{"compound": "Zr", "space_group": "P63/mmc", "system": "F trapped at a vacancy, vacancies in equilibrium, under 1 bar each of HF and H2, if no compound forms", "method": "PBEsol on rescaled r2SCAN geometries", "remark": "not checked against measurements", "common logarithm of the equilibrium F-to-host atom ratio in solid solution at 100 °C": -11.8, "common logarithm of the equilibrium F-to-host atom ratio in solid solution at 400 °C": -8.2, "common logarithm of the equilibrium F-to-host atom ratio in solid solution at 800 °C": -6.4}
{"compound": "niobium (Nb)", "space_group": "#229", "system": "F bound to a monovacancy, vacancies in equilibrium, under 1 bar each of HF and H2, if no compound forms", "method": "r2SCAN+rVV10 on rescaled r2SCAN geometries", "remark": "not checked against measurements", "common logarithm of the equilibrium F-to-host atom ratio in solid solution at 100 °C": -25.7, "common logarithm of the equilibrium F-to-host atom ratio in solid solution at 400 °C": -15.8, "common logarithm of the equilibrium F-to-host atom ratio in solid solution at 800 °C": -11.1}
{"compound": "vanadium disilicide (VSi2)", "space_group": "#180", "system": "fluorine interstitial (F(i)), under 1 bar each of HF and H2, if no compound forms", "method": "r2SCAN+rVV10 on rescaled r2SCAN geometries", "remark": "not checked against measurements", "common logarithm of the equilibrium F-to-host atom ratio in solid solution at 100 °C": -60.2, "common logarithm of the equilibrium F-to-host atom ratio in solid solution at 400 °C": -35.5, "common logarithm of the equilibrium F-to-host atom ratio in solid solution at 800 °C": -24.0}
{"compound": "Ti2CN", "space_group": "#141", "system": "fluorine interstitial (F(i)), F takes a site of N and pushes that atom out, under 1 bar each of HF and H2, if no compound forms", "method": "RPBE on rescaled r2SCAN geometries", "remark": "not checked against measurements; the lowest interstitial has a host atom off its site, which may take a high barrier to reach; in the undisturbed crystal it would dissolve less, bind to vacancies much more strongly and perhaps move faster", "common logarithm of the equilibrium F-to-host atom ratio in solid solution at 100 °C": -55.1, "common logarithm of the equilibrium F-to-host atom ratio in solid solution at 400 °C": -32.4, "common logarithm of the equilibrium F-to-host atom ratio in solid solution at 800 °C": -21.8}